DFT results

rMGGAC run on tetragonal Pb2GaNbO6 in No. 87 (remark: doubtful) finished: orientationally averaged effective hole mass (harmonic average) = 0.481 mₑ
r²SCAN run on tetragonal AgCuZnGeTe4 in No. 82 finished: ΔH_f = -0.21 eV/atom
HSE06+D3(BJ) run on W2S3Te in P3m1, +1% uniaxial strain along [11-20] finished: calculated E_g = 0.74 eV
mBJ run on rhombohedral ZnSiN2 in No. 166, ε = +1% along [11-20], all other strain components zero finished: calculated smallest valence-to-conduction band gap at the same k-point = 3.979 eV
BEEF-vdW run on Ag2ZnSnS4 in I-42m, +1.5% biaxial strain in the (001) plane finished: strain energy = 1.653 meV/atom, average in-plane stress (σ_xx + σ_yy)/2 (tensile > 0) = 0.759 GPa
PBEsol run on Ag2In2Se3Te in C2 finished: mean atomic volume = 28.6 Å³/atom
LDA run on antiperovskite Mg3NAs in Pm-3m finished: mean atomic volume = 14.4 Å³/atom
HSE06+D3(BJ) run on triclinic PdGeS4 in No. 2 finished: ω_max(Γ) of the simulation cell = 383.3 1/cm
PBEsol+SOC run on chalcopyrite ZnSnN2 finished: ΔH_f = -0.05 eV/atom
HSE06 run on BiSbIn2O6 in Pmn21, +2% uniaxial strain along [001], other dimensions held finished: calculated smallest valence-to-conduction band gap at the same k-point = 3.115 eV
HSE06 run on trigonal InGa2AsSb2 in No. 156, -1.5% biaxial strain parallel to (10-10) finished: strain energy = 4.186 meV/atom, average in-plane stress (σ_xx + σ_yy)/2 (tensile > 0) = -1.613 GPa
r²SCAN run on TaPtAl2 in Cmmm finished: lattice parameter along the a axis = 4.037 angstrom, lattice parameter b = 4.058 angstrom, c-axis length = 7.545 angstrom, mass density = 11.55 g/cc, average nearest-neighbor distance = 2.707 angstrom, average distance between Ta and its 12 nearest neighbours = 2.873 angstrom